- first transition state in the aqueous cleavage of the Si-O bond of Si(OH)F2-OSi(OH)3 (a cluster model of SiO2) by HO2⁻ (keeping its O-O bond), 3 further explicit waters, etchant at 1 mol/L, associative path; at this point: Si-O forms and H transfer: ωB97M-V/SMD//B3LYP-D4 Wiberg bond index of the Si–O bond to the leaving group 0.75, IAO atomic charge at the Si centre 2.03 e, IAO atomic charge on the departing O atom -1.03 e, Wiberg index of the developing Si···O bond 0.12
- the second transition state in the aqueous cleavage of the Si-O bond of Si(CH=CH2)(CH3)2-OSiH3 (a cluster model of a silylated oxide or low-k film) by F⁻, 3 further explicit waters, etchant at 1 mol/L, associative path; at this point: Si-O breaks: ωB97M-V/SMD//B3LYP-D4 Wiberg bond index of the Si–O bond to the leaving group 0.20, IAO atomic charge at the Si centre 1.57 e, IAO atomic charge on the departing O atom -1.02 e
- first intermediate in the aqueous cleavage of the Si-O bond of Si(OH)3-OH by water, 4 further explicit waters, in pure water, associative path; at this point: adduct: ωB97M-V/SMD//B3LYP-D4 Wiberg bond index of the Si–O bond to the leaving group 0.55, IAO atomic charge at the Si centre 1.86 e, IAO atomic charge on the departing O atom -0.91 e
- second intermediate formed when F⁻ cleaves the Si-O bond of SiF3-OSi(OH)3 (cluster model of SiO2) in water, 4 further explicit waters, etchant at 1 mol/L, associative path; at this point: adduct: ωB97M-V/SMD//B3LYP-D4 Wiberg bond index of the Si–O bond to the leaving group 0.59, IAO atomic charge at the Si centre 1.97 e, IAO atomic charge on the departing O atom -1.05 e